DFT results

Crystal	Symmetry	Method	Result
monoclinic Sn5Te7	C2/m	r2SCAN+rVV10	density 6.34 g/cc; decomposition energy (negative if stable) 42 meV per atom; atomisation energy per atom 3.11 eV/atom; density of states at the Fermi level 0.36 per eV per atom
monoclinic Cd2Sn3O8	C2/m	r2SCAN	density 6.67 g/cc; decomposition energy (negative if stable) 41 meV per atom; atomisation energy per atom 4.32 eV/atom